First-principles data

compound; system; theory; remark; Bader charge of the attacked Al [e]; Bader charge of the leaving O [e]; Bader charge of the molecule's Br [e]; Bader charge of the transferred H [e]
Al₂O₃ in non-crystalline form; reaction Al-O + HBr → Al-Br + H-O of one molecule with one Al-O bond, in the pre-reaction complex at one representative 1.74 Å Al–O bond, attacked Al coordinated by 4 O, leaving O by 3 Al at 114° and 116° to that bond; r2SCAN+rVV10; "a learned potential made the glass; other bonds change too"; 2.48; -1.67; -0.16; 0.16